Calculated properties

rev-vdW-DF2 run on Ir(cyclo[CCH2CH2CHCHCH2CH2CH])(EtCp) adsorbed on Si-terminated IrSi(011) (axes b < a < c) finished: minimum adsorbate–surface Ir–Si distance = 2.35 Å, nearest-neighbor distance from adsorbate Ir to surface Ir = 2.87 Å, minimum adsorbate–surface C–Ir distance = 2.18 Å, minimum adsorbate–surface C–Si distance = 1.90 Å, maximum C–C bond distance in the adsorbate = 1.56 Å, d_max(Ir-C) within the adsorbate = 2.42 Å
r2SCAN+rVV10 run on hydroxylated wurtzite ZnO(0001) with 5.6 bridging OH per nm², after adsorbing 7.4 HCl per nm², 1.08 nm² cell (remark: a rebuilt layer, which a real surface needn't reach; the polar slab has an unscreened field) finished: mean atoms-in-molecules (AIM) charge by Bader partitioning for added H with O coordination number 1 = 0.57 e, mean H-O bond distance for added H coordinated to 1 O = 0.969 Å
PBEsol ΔSCF on r2SCAN+rVV10 geometries run on a-HfO2 with OH coverage of 6.7 nm⁻², C atom (bonded to 3 H and Al; C-Al 1.95 Å) of intact adsorbed AlMe2Cl, coverage 0.84 per nm² (remark: not checked against measurements; one small patch, and a learned potential made the glass) finished: C 1s photoelectron binding-energy shift ΔE_b, taking C bonded to 3 H and Al in gaseous AlCl(CH3)2 as zero = -2.46 eV
r2SCAN meta-GGA run on w-AlN:In with In at 16.7% of cation sites, filling adjacent (0001) cation layers successively, stress-free, Al40In8N48 cell, single domain (remark: not checked against measurements) finished: C11 = 355 GPa, C12 = 127 GPa, C13 = 104 GPa, C33 = 368 GPa, C44 = 98 GPa
r2SCAN-D4//ωB97X-D3(BJ) run on the gas-phase dissociative electron attachment e⁻ + MoCl3I → MoCl2I + Cl⁻ (remark: not checked against measurements) finished: thermochemical onset at 0 K = 0.13 eV
harmonic transition-state theory on r2SCAN+rVV10//rev-vdW-DF2 run on step in which adsorbed NH3 and adsorbed O react to give adsorbed NH2 and adsorbed OH on Rh(211) (remark: the same calculation in rev-vdW-DF2 missed its lab check on barriers; the slab's lower magnetic state isn't used) finished: log10 of the reverse rate coefficient in s⁻¹ per surface site at 300 °C, for unit coverages of the reacting species = 2.4
HSE06 on r2SCAN geometries run on In-Ga-O in the amorphous phase (In:Ga at. ratio 1:1), O atom (bonded to 3 Ga; 2.83 Å from the defect) at an O vacancy holding one H (charge -1; as H on metal; the missing O was bonded to 2 In and 1 Ga; nearest metals Ga at 1.7 Å, In at 2.3 Å, In at 2.4 Å, Ga at 3.1 Å and In at 3.2 Å) (remark: such values missed their lab check; a learned potential made the glass; metals trap two of the electrons, and in HSE06 such forms are almost never as stable as charge +1) finished: ¹⁷O quadrupolar coupling constant C_Q = 5.67 MHz
r2SCAN meta-GGA run on wurtzite AlN co-doped with Ca (12.5% of cation sites) and Zr (12.5% of cation sites), stress-free, one quasi-random Al36Ca6Zr6N48 cell (remark: the same calculation in r2SCAN+rVV10 missed its lab check) finished: in-plane optical dielectric constant (perpendicular to c) = 4.88, optical dielectric constant along the c-axis = 5.08
DFT (PBEsol) run on α-cristobalite SiO2(101) with 4.9 single silanols per nm², band of the antisymmetric C-H stretch of CH2 bonded to two C (mixed with the antisymmetric C-H stretch of CH3 bonded to C; one mode per cell) at the reacting site after the step O-H* + Si(nPr)(OMe)3 → O-Si(nPr)(OMe)2* + MeOH, 1.6 nm² cell (remark: not checked against measurements; the product may have lower forms; rough, from few k-points) finished: IR band intensity per simulation cell (sum over both field directions parallel to the surface) = 4.9 km/mol
r2SCAN+rVV10 run on H-covered In0.5Ga0.5P(001)-2×2, band of the rock of PH2 bonded to P (one mode per cell) at the reacting site after the step PH3(g) + H* → PH2* + H2(g) (at a surface P atom; with one H on each dimer), 1.3 nm² cell (remark: not checked against measurements; the product may have lower forms) finished: IR band intensity per simulation cell (electric field along the surface normal) = 0.1 km/mol
RPBE + dilute-defect thermodynamics run on cubic RuSi in No. 221, Ru-on-Si antisite (remark: not checked against measurements) finished: effective E_f of the defect in stoichiometric material at low T = 4.17 eV
r2SCAN with half a core hole run on In-Zn-O in the amorphous phase (In:Zn at. ratio 1:1), O atom (neighbours Zn at 1.93 Å (which has 5 O), Zn at 1.98 Å (4 O), Zn at 2.01 Å (4 O), In at 2.25 Å (6 O)), defect-free, quenched sample 3, 1 eV broadening, energy scale calibrated to ZnO's measured peak (remark: such values missed their lab check; a learned potential made the glass) finished: X-ray absorption onset E_onset at the O K edge (0.25 Mb criterion) = 531.79 eV, O K-edge XAS centroid (528–548 eV) = 538.73 eV, E_peak (O K-edge XAS, peak 1 of 3) = 534.0 eV, E_peak (O K-edge XAS, 2nd of 3 peaks) = 537.6 eV, position of the 3rd of 3 oxygen K-edge X-ray absorption peaks = 547.0 eV
DFT (PBEsol) run on Ti at the coincidence interface of Ru(0001) with O-terminated α-quartz SiO2(0001), one solute atom per 0.82 nm², matched at 13:4 surface cells, rotated by 13.9°, SiO2 strained by -0.9% and -0.9% (remark: the same calculation in r2SCAN missed its lab check; an idealized interface, with no sites tried inside the SiO2; a lower, rearranged form isn't counted; the fracture surfaces are metastable; the bare oxygen-rich face may have a lower form) finished: ΔW_sep per solute atom (Rice-Wang), solute on the Ru fracture surface, negative for embrittlement = 1.93 eV
ωB97M-V/SMD//B3LYP-D4 with no outer waters run on [Sb(C4H4O6)(OH)(H2O)](aq), seesaw, singlet, ligand bound by 1 alcohol O and 1 carboxyl O, protonated at alcohol O and carboxyl O; ligand, in any protonation state: L-tartrate finished: orbital energy of the HOMO = -10.080 eV, LUMO energy (may be a diffuse state) = 0.633 eV, continuum solvation energy = -184.4 kJ/mol, molecular dipole moment = 17.14 D
harmonic transition-state theory on optB88-vdW//rev-vdW-DF2 run on CHCHCCCH* → CHCHC* + CHC* on Co/Si-terminated CoSi(100) (remark: the same calculation in rev-vdW-DF2 missed its lab check on barriers) finished: log10 k_f(200 °C) in s⁻¹ = 2.0, log10 k_f(300 °C) in s⁻¹ = 4.0, log10 k_f(400 °C) in s⁻¹ = 5.5, log10 of the reverse rate coefficient in s⁻¹ per surface site at 300 °C, for unit coverages of the reacting species = 8.3
RPBE//r2SCAN+rVV10 run on H-covered Si(001)-2×1, reaction SiH4(g) + H* → SiH3* + H2(g) (exchange with a surface group; the molecule's Si atom gives one of its own H atoms to the leaving group, and takes the surface's) at a surface Si atom, 2.36 nm² cell (remark: not checked against measurements) finished: ΔE‡ (from the adsorbed state) = 2.20 eV, relative energy of the transition state (zero = separated reactants) = 2.38 eV, E_b,rev referenced to the adsorbed products = 2.30 eV, overall energy barrier including desorption (largest rise from any state to a later one) = 2.38 eV
r2SCAN meta-GGA run on amorphous In-Ga-Zn oxide (In:Ga:Zn = 5:1:6), O atom (bonded to 2 In and 2 Zn; 3.05 Å from the defect) at an O vacancy (charge 0; the missing O was bonded to 2 In and 1 Ga; nearest metals Ga at 1.5 Å, In at 1.8 Å, Zn at 3.2 Å, In at 3.3 Å and Zn at 3.4 Å) (remark: such values missed their lab check; a learned potential made the glass; includes a lasting rearrangement of the glass) finished: ¹⁷O quadrupolar coupling constant C_Q = 2.00 MHz, electric-field-gradient (EFG) asymmetry η = 0.24
harmonic transition-state theory on RPBE//rev-vdW-DF2 run on reaction RuO(EtCp)* → Ru(EtCp)* + O* on Ru(0001) finished: log10 k_f(200 °C) in s⁻¹ = 11.5, log10 k_f(300 °C) in s⁻¹ = 11.7, log10 k_f(400 °C) in s⁻¹ = 11.9, log10 of the reverse rate coefficient in s⁻¹ per surface site at 300 °C, for unit coverages of the reacting species = 5.6
DFT (PBEsol) run on rutile TiO2, (100) film strained 25% of the way to the lattice of IrO2, space group P42nm, the ideal rutile cell's axes (remark: the same calculation in PBEsol on the r2SCAN+rVV10 structure missed its lab check) finished: aa component of the electronic dielectric tensor = 7.39, optical dielectric constant along the b axis = 7.37, c-axis electronic dielectric constant = 8.47
ωB97M(2)//PBE0-D3(BJ) run on gas-phase reaction HfF2 → HfF + F (remark: not checked against measurements; spin-orbit coupling is treated only roughly) finished: bond dissociation enthalpy (BDE) at 298 K = 656.1 kJ/mol
RPBE run on hexagonal GaN in No. 186, wurtzite structure, in compression along [10-10], other stresses relaxed finished: compressive Cauchy stress at a compressive strain of 12% = 29.2 GPa, compressive Cauchy stress at a compressive strain of 14% = 32.3 GPa, compressive Cauchy stress at a compressive strain of 16% = 34.2 GPa, compressive Cauchy stress at a compressive strain of 17.1% = 34.3 GPa, compressive Cauchy stress at a compressive strain of 18% = 33.8 GPa, compressive Cauchy stress at a compressive strain of 19% = 33.3 GPa
r2SCAN+rVV10 run on pseudomorphic Pt on Ir(110) (remark: this method missed its lab check on wetting) finished: incremental formation energy per atom of layer 1 vs. unstrained bulk metal (negative values indicate wetting) = -0.55 eV, energy change per atom on transferring metal from its unstrained bulk to monolayer 2 = -0.12 eV, energy change per atom on transferring metal from its unstrained bulk to monolayer 3 = 0.10 eV, areal energy cost of depositing the first monolayer from the bulk metal (negative if favorable) = -0.85 J/m^2, E_b(1 ML) = (E_slab + N E_atom − E_ML/slab)/N = 6.66 eV, overlayer-to-subsurface energy difference per atom, E_sub − E_surf, for the first ML capped by one substrate layer = 0.79 eV
optB88-vdW//rev-vdW-DF2 run on N2 adsorbed on Ir(111) already carrying 3.9 NH adsorbates per square nanometre, 1.03 nm² cell (remark: the same calculation in rev-vdW-DF2 missed its lab check on clean surfaces; the layer rearranges into a lower form than its reference; the search may have missed a lower arrangement of the layer) finished: adsorption energy E_ads (negative = bound) = -0.56 eV, E_ads − E_ads(clean surface), positive if weaker = 0.04 eV
B3LYP-D4/C-PCM run on the first transition state in the aqueous cleavage of the Si-N bond of Si(NH2)F2-N(SiH3)2 (a cluster model of silicon nitride) by acid hydrolysis with H3O⁺, 3 further explicit waters, etchant at 1 mol/L, associative path; at this point: Si-O forms finished: Si-N bond distance (bond to the leaving group) = 1.675 Å, abs(ν_imag) = 44 cm-1, r(Si–O, forming) = 2.640 Å, ∠(incoming group···central atom–leaving group) = 82 °